{"compound": "Mg₂CdZnTe₄", "space_group": "I4̄2m, No. 121", "method": "PET-OMAD-S+D3(BJ) (machine-learned potential)", "bulk modulus K [GPa]": 43}
{"compound": "Cd₂SnSiAs₄", "space_group": "I4̄2m, No. 121", "method": "DFT (PBEsol)", "bulk modulus K [GPa]": 60}
{"compound": "V2Mn3Al", "space_group": "P4/mmm", "method": "PET-OMat-S (machine-learned potential)", "bulk modulus K [GPa]": 146}
{"compound": "Cs₄Ba₃SrAs₂Sb₂", "space_group": "Fmm2, No. 42", "method": "PET-OMAD-S+D3(BJ) (machine-learned potential)", "bulk modulus K [GPa]": 16}
{"compound": "Pd₂Sn₃", "space_group": "P3̄m1, No. 164", "method": "HSE06 hybrid DFT", "bulk modulus K [GPa]": 89}
{"compound": "CaIn₂As₂", "space_group": "R3̄m, No. 166", "method": "r2SCAN meta-GGA", "bulk modulus K [GPa]": 53}
{"compound": "Sc₂FePd", "space_group": "P4/mmm, No. 123", "method": "HSE06 hybrid DFT", "bulk modulus K [GPa]": 121}
{"compound": "LaPd₂Al₃", "space_group": "P6/mmm, No. 191", "method": "PET-OMAD-S (machine-learned potential)", "bulk modulus K [GPa]": 101}
{"compound": "PtRhAl₂", "space_group": "I4/mmm, No. 139", "method": "DFT (PBEsol)", "bulk modulus K [GPa]": 209}
{"compound": "Mg₂La₃In", "space_group": "Cmmm, No. 65", "method": "DFT (PBEsol)", "bulk modulus K [GPa]": 40}
{"compound": "ZrTe2S6", "space_group": "C2/m", "method": "PET-OMat-S+D3(BJ) (machine-learned potential)", "bulk modulus K [GPa]": 33}
{"compound": "CrCo₅", "space_group": "Cmmm, No. 65", "method": "DFT (PBEsol)", "remark": "doubtful", "bulk modulus K [GPa]": 218}